Simulation summary

r2SCAN gives PbRb2Br2Cl4 [No. 139] an ion-clamped dielectric constant (r²SCAN) of 3.45.
r2SCAN predicts that the rubidium copper rhodium chloride Rb2CuRhCl6 [No. 225] has an ion-clamped dielectric constant (r²SCAN) of 8.09.
r2SCAN predicts that the silver carbide AgC [No. 187] has an ion-clamped dielectric constant (r²SCAN) of 4.77.
r2SCAN predicts that the thallium palladium chloride Tl2PdCl6 [No. 225] has an ion-clamped dielectric constant (r²SCAN) of 4.76.
r2SCAN predicts that the yttrium zinc nitride Y3Zn3N5 [No. 160] has an ion-clamped dielectric constant (r²SCAN) of 7.90.